(010) Ti2Pt3 surface (space group Cmcm), 9.5 Å thick film
functional: vdW-DF3-opt2
density of states within about 0.2 eV of the Fermi level: 0.773 states/eV per atom

(11-20) GaAl5 surface (space group P-6m2), 8.5 Å thick film
functional: MS0
remark: doubtful: it includes the strain energy of another functional's geometry
surface energy: 1.0 J/m2

LiLuS2 (space group R-3m), Va_Li^× defect, 28-site supercell, all Δμ = 0 relative to the elemental phases
functional: SOGGA11
remark: doubtful: it includes the strain energy of another functional's geometry
formation energy: 3.2 eV

TiPtSi (space group P63mc)
functional: r²SCAN
lattice constant a: 4.119 Å
lattice constant c: 6.271 Å

Sn2Ge11Si3 (space group Pm)
functional: r2SCAN+SOC
remark: doubtful: it includes the strain energy of another functional's geometry
formation energy: 0.1 eV/atom

rhombohedral Mn5Al8, Pd_Mn defect (next to 6 Al and 6 Mn), substituted fraction x = 1/10
functional: rVV10
density of states within about 0.4 eV of the Fermi level: 0.781 states/eV per atom
spin polarisation near the Fermi level: -10.99 %
net spin moment of the cell: 18.05 μB
largest spin moment on one atom: 2.437 μB

Sn3S2Se4 (space group C2/m)
functional: DFT-LDA
lowest optical phonon at the zone centre (negative if imaginary): 42.94 cm⁻¹

UWB4 (space group Cmmm)
functional: OFR2
density of states within about 0.4 eV of the Fermi level: 0.679 states/eV per atom
spin polarisation near the Fermi level: 21.26 %
largest spin moment on one atom: 1.070 μB

Ti15WSn4C8P4 (space group P3m1)
functional: GGA-PBEsol
density of states within about 0.4 eV of the Fermi level: 0.379 states/eV per atom

SrPbScBiO6 (space group R3)
functional: RS-DDH
theoretical band gap: 2.8 eV

Zr3O (space group R-3c), Bi_Zr defect, substituted fraction x = 1/24
functional: N12
density of states within about 0.4 eV of the Fermi level: 0.700 states/eV per atom

Y6Bi5Te (space group C2/m), (010) surface, 19.8 Å film
functional: DFT-LDA
work function: 3.7 eV